Task: estimate the HSE06 result for a (11-20) film of Ga4AlN2P3 (about 7 Å thick (on the ordered crystal's own axes), with As for the outermost P).
Answer: calculated band-gap energy 1.97 eV

Q: What does HSE06 give for Au2Ag3In2 (C2/m)?
A: The calculated band-gap energy is 0.00 eV.

Task: estimate the HISS+SOC result for the (100) TlAuS2 surface (P4/mbm, #127) (3.7 Å film).
Answer: calculated band-gap energy 1.52 eV

Task: estimate the HSE06 result for the (110) Sn6Au3NiPd2 surface (C2/m, #12) (12.1 Å film).
Answer: calculated band-gap energy 0.00 eV

Task: estimate the HISS result for a (100)-cut slab of CdCsAs (about 9 Å thick (on the ordered crystal's own axes), with P for the outermost As).
Answer: calculated band-gap energy 1.22 eV

Task: estimate the rVV10 result for a sheet of Sb2AsS2 (C2/m) (1 layer).
Answer: calculated band-gap energy 0.81 eV

Task: estimate the HSE06+D3 result for a freestanding sheet of BiSb2GaTe6 (Cm, #8) (2 layers).
Answer: calculated band-gap energy 0.81 eV

Task: estimate the HISS result for the (001) surface of scheelite LuNbO4 (I41/a) (8.1 Å film).
Answer: calculated band-gap energy 6.12 eV

Task: estimate the HISS result for the (10-11) Al7In6 surface (R-3m, #166) (9.5 Å film).
Answer: calculated band-gap energy 0.00 eV

Task: estimate the HSE06 result for the (100) GaIn4AsSb4 surface (I-4m2, #119) (6.7 Å film).
Answer: calculated band-gap energy 0.62 eV

Q: What does HSE06 give for a (010)-cut slab of Zn2AuPd6 (about 11 Å thick ({001} on the underlying tetragonal axes), with Ni for the outermost Pd)?
A: The calculated band-gap energy is 0.00 eV.

Q: What does PBE0 give for V2BiGaO8 (P-1, #2)?
A: The calculated band-gap energy is 3.80 eV.

Q: What does r²SCAN give for Al2GaP2Sb (I-4m2, #119)?
A: The calculated band-gap energy is 1.31 eV.

Task: estimate the HSE06 result for Mg2Hg4SeS5 (P1).
Answer: calculated band-gap energy 1.35 eV

Task: estimate the r2SCAN+D3(BJ)-ATM result for the (11-20) surface of Sc2AsS (R-3m) (9.3 Å film).
Answer: calculated band-gap energy 0.00 eV

Task: estimate the PBEsol+DMFT result for the (10-11) Ni2H surface (P-3m1, #164) (9.6 Å film).
Answer: calculated band-gap energy 0.00 eV

Q: What does SCAN+rVV10 give for MnW3V4 (P4/mmm, #123)?
A: The calculated band-gap energy is 0.00 eV.

Experiment gives bulk Pd3Fe (Pm-3m) a band gap of 0 eV (a metal, no gap).
Task: estimate the HSE06 result for the (11-20) Pd3Fe surface (R-3m, #166) (6.8 Å film).
Answer: calculated band-gap energy 0.00 eV

Task: estimate the r2SCAN+rVV10 result for RuTaGe (P-6m2, #187).
Answer: calculated band-gap energy 0.00 eV

Q: What does LDA give for the (100) Ir2CaSiGe surface (I4mm, #107) (4.1 Å film)?
A: The calculated band-gap energy is 0.00 eV.

Q: What does DD-r2SCANH give for Cd2PbRb2Se4 (C2/m, #12)?
A: The calculated band-gap energy is 2.43 eV.

Task: estimate the TM result for CoCaS2 (Pmmn, #59).
Answer: calculated band-gap energy 0.00 eV

Task: estimate the HSE12s result for the (001) Ru4YP2 surface (P42/mnm, #136) (5.6 Å film).
Answer: calculated band-gap energy 0.00 eV

Task: estimate the HSE12s result for the (11-20) CuGeAsS surface (R3m, #160) (7.6 Å film).
Answer: calculated band-gap energy 1.09 eV

Experiment gives bulk CdO (Fm-3m) an optical gap of 2.5 eV (direct).
Task: estimate the r²SCAN result for the (111) surface of CdO (cadmium monoxide) (Pm-3n, #223) (7.2 Å film).
Answer: calculated band-gap energy 1.33 eV

Task: estimate the HSE03 result for the (001) TaSc8 surface (I4/mmm, #139) (6.7 Å film).
Answer: calculated band-gap energy 0.00 eV

Q: What does HISS give for the (11-20) Al3CuY2 surface (P3m1, #156) (6.6 Å film)?
A: The calculated band-gap energy is 0.00 eV.

Q: What does HISS give for Pb4SeS2 (C2/m, #12)?
A: The calculated band-gap energy is 0.00 eV.

Q: What does HSE06+D3(BJ) give for a freestanding sheet of MoTaTe4 (Pmn21, #31) (1 layer)?
A: The calculated band-gap energy is 0.00 eV.

Task: estimate the HSE12s result for La2NiPtO6 (P21/c).
Answer: calculated band-gap energy 3.90 eV

Q: What does HISS give for the (110) surface of YB6 (yttrium hexaboride) (Pm-3m, #221) (5.8 Å film)?
A: The calculated band-gap energy is 0.00 eV.

Task: estimate the HSE06 result for SnPdNiHf (F-43m, #216).
Answer: calculated band-gap energy 0.00 eV